DFT results

- ClOY (101) (space group P4/nmm, tetragonal), 9.9 Å thin film: LDA nearest-neighbor distance averaged over all atoms 2.367 Å, vertical distance between the film's topmost and bottommost nuclei 11.29 Å, minimum atomic pair distance r_min 2.102 Å